Calculated properties

| Formula | Symmetry | Functional | Remark | Energy of formation [eV/atom] | experiment |
|---|---|---|---|---|---|
| scandium gallium nitride (Sc4Ga3N7) | C2/m | DFT-r2SCAN | - | -1.30 | - |
| tungsten cobalt arsenide (WCoAs) | P4/nmm | DFT-PBE | doubtful: it includes the strain energy of another functional's geometry | 0.18 | - |
| CrFe2Ga4Ge4W | I-42m | DFT-PBE | doubtful: it includes the strain energy of another functional's geometry | 0.03 | - |
| Ru3Ge | Pm-3m | DFT-r2SCAN | doubtful: it includes the strain energy of another functional's geometry | 0.24 | - |
| As2N2Nb3Ta | Pmm2 | WC | doubtful: it includes the strain energy of another functional's geometry | -0.68 | - |
| CsRb2CrO3 | P213 | PBE+U | - | -1.70 | - |
| strontium vanadium chromium oxide (SrV2CrO7) | Pmmn | PBE+U | - | -2.52 | - |
| rubidium gadolinium tantalum oxide (RbGdTa2O7) | P4/mmm | PBE+U | - | -3.32 | - |
| intermetallic Ag2NiSn | Pm | DFT-PBEsol | - | 0.01 | - |
| calcium nickel iridium oxide (Ca3NiIrO6) | R-3c | PBE+U | - | -2.35 | - |
| Pb2ZrTiO6 | I4mm | DFT (LDA) | - | -2.75 | - |
| ordered Ti0.25Zr0.75O2 | Pmmm | DFT-PBEsol | - | -3.30 | - |
| intermetallic Eu4La3Pt4Ni12 | I-42m | PBE+U | - | -0.41 | - |
| tungsten sulfide (WS2) | Pnma | MACE-MPA-0 (machine-learned potential) | - | -0.34 | WS2 (hexagonal, P63/mmc): formation enthalpy = -259.4 kJ/mol (298 K) |
| Ni2GaAs | Pmn21 | DFT-PBE | - | -0.34 | - |
| intermetallic MoRu | P-6m2 | DFT-PBE | - | 0.07 | - |
| yttrium iron rhodium germanide (YFe2RhGe2) | Cmmm | DFT-PBE | - | -0.48 | - |
| CMoN3TaV2 | P3m1 | PET-OMAD-S (machine-learned potential) | - | -0.88 | - |
| Ge2Sc2Te5 | P-3m1 | vdW-DF-cx | doubtful: it includes the strain energy of another functional's geometry | -0.73 | - |
| intermetallic NiGaZn2 | P4/mmm | DFT (LDA) | doubtful: it includes the strain energy of another functional's geometry | -0.06 | - |
| iron manganese boride (FeMnB2) | I-4m2 | DFT-PBEsol | - | -0.50 | - |
| NbS2Se2W | P-6m2 | DFT-r2SCAN | doubtful: it includes the strain energy of another functional's geometry | -0.89 | - |
| yttrium scandium gallium nitride (Y2Sc5GaN8) | P4/mmm | PET-OMat-S (machine-learned potential) | - | -1.60 | - |
| WPt2Si3 | Pmc21 | DFT-PBEsol | - | -0.61 | - |